Q: What does r2SCAN+rVV10//rev-vdW-DF2 give for adsorbed Al(CH3) on Rh(100) (remark: the same calculation in rev-vdW-DF2 missed its lab check)?
A: The formation energy (reference species: Al(s), CH4(g), H2(g)) is -1.86 eV.